When V2PuKO8 (No. 12) is calculated with r²SCAN+U, the 3d-projected electron count per V site in the occupied bands is 2.9, the occupied V 3d band center relative to the valence band maximum is -3.11 eV, the 2p-projected electron count per O site in the occupied bands is 4.7 and the occupied O 2p band center relative to the valence band maximum is -2.20 eV.
We ran r²SCAN+rVV10 on C5H8ClN3 (No. 12) and found that its E_form is -0.3 eV atom⁻¹.
When NbSrBa2O6 (No. 14) is calculated with DFT-r2SCAN, the bulk modulus K is 102 GPa.
When Cd2CaK2S4 (No. 12) is calculated with r²SCAN+rVV10, the calculated electronic band gap is 2.1 eV.
We ran DFT-r2SCAN on AlFePt2 (No. 123) and found that its E_form is -0.7 eV atom⁻¹.
When La2Co2Ge2C (C2/m) is calculated with DFT-r2SCAN, the minimum cobalt–carbon bond distance d_min is 1.76 Å, the minimum cobalt–germanium bond distance d_min is 2.38 Å and the minimum lanthanum–carbon bond distance d_min is 2.75 Å.
When C5H5AgClN3O3 (No. 18) is calculated with r²SCAN+rVV10, the hole effective mass along b is 15 m_e, the hole effective mass along c is 24 m_e and the m_h* along a is 36 m_e.
We ran DFT-r2SCAN on PuSe (No. 166) and found that its Fermi-level density of states is 0.70 per eV per atom.
When Rh6SrAs4 (No. 187) is calculated with DFT-r2SCAN, the ρλ along the worst axis is 19.2 ×10⁻¹⁶ Ω m².
When Ga2Cr3NbC2 (No. 156) is calculated with DFT-r2SCAN, the optical reflectivity R at 450 nm is 47 %, the optical reflectivity R at 550 nm is 52 %, the optical reflectivity R at 633 nm is 51 % and the optical reflectivity R at 650 nm is 50 %.
When Sn2NiSr2 (No. 12) is calculated with DFT-r2SCAN, the E_form is -0.6 eV atom⁻¹.
When Zn2Au2AgY (No. 164) is calculated with DFT-r2SCAN, the 4d-projected electron count per Y site in the occupied bands is 2.3, the centroid of the occupied Y 4d PDOS (E_F = 0) is -2.68 eV, the 4d-projected electron count per Ag site in the occupied bands is 9.8, the centroid of the occupied Ag 4d PDOS (E_F = 0) is -5.05 eV, the 5d-projected electron count per Au site in the occupied bands is 9.7 and the centroid of the occupied Au 5d PDOS (E_F = 0) is -5.03 eV.
We ran DFT-r2SCAN on Al2Ni5 (No. 66) and found that its volume-specific absorption cross-section σ_abs/V of a small sphere in H₂O (400–700 nm) is 20 μm²/μm³ and its volume-specific absorption cross-section σ_abs/V of a small sphere in H₂O (700–1350 nm) is 4.1 μm²/μm³.
We ran r²SCAN+rVV10 on Ba4PdPtCl2 (P2/m) and found that its luminous transmittance of a 10 nm thick film is 66 %, its hyperbolic bandwidth is 0.22 eV and its average interband contribution to Im(ε) in the 800–2500 nm range is 4.1.
When GaAg2Sr (No. 194) is calculated with DFT-r2SCAN, the average QTAIM charge of Sr is 1.41 e, the average QTAIM charge of Ag is -0.64 e and the average QTAIM charge of Ga is -0.14 e.
When La3Ni4Al2 (C2/m) is calculated with DFT-r2SCAN, the Drude plasma frequency is 2.87 eV, the √⟨v_F²⟩ is 2.86 ×10⁵ m/s, the ρλ is 19.0 ×10⁻¹⁶ Ω m², the minimum plasma frequency is 2.38 eV, the largest principal value of ω_p is 3.40 eV and the ρ_0λ along the best axis is 15.4 ×10⁻¹⁶ Ω m².